DFT results

formula  space group  functional  result
SrAu6Ge  R-3m, #166  DFT (r2SCAN)  average QTAIM charge of Sr 1.55 e; average QTAIM charge of Au -0.36 e; average QTAIM charge of Ge 0.64 e
La2PdAg3  Pmm2, #25  DFT (r2SCAN)  average QTAIM charge of La 1.51 e; average QTAIM charge of Pd -1.01 e; average QTAIM charge of Ag -0.67 e
ZrNi12Al3  P4/mmm, #123  DFT (r2SCAN)  average QTAIM charge of Zr 1.56 e; average QTAIM charge of Ni -0.63 e; average QTAIM charge of Al 2.01 e
Nb4VRu5  P4/mmm, #123  DFT (r2SCAN)  average QTAIM charge of Nb 1.10 e; average QTAIM charge of V 1.15 e; average QTAIM charge of Ru -1.11 e
Fr3Li2F5  Fmm2, #42  DFT (r2SCAN)  average QTAIM charge of Fr 0.91 e; average QTAIM charge of Li 0.91 e; average QTAIM charge of F -0.91 e
Sr7V4Te12O41  P-1  DFT (r2SCAN)  average QTAIM charge of Sr 1.68 e; average QTAIM charge of V 2.25 e; average QTAIM charge of Te 2.41 e; average QTAIM charge of O -1.21 e
Ca2FeVO6  P21/c, #14  r2SCAN+U  average QTAIM charge of Ca 1.61 e; average QTAIM charge of Fe 1.93 e; average QTAIM charge of V 2.39 e; average QTAIM charge of O -1.26 e
La3Rh9P2  P-3m1  DFT (r2SCAN)  average QTAIM charge of La 1.52 e; average QTAIM charge of Rh -0.49 e; average QTAIM charge of P -0.09 e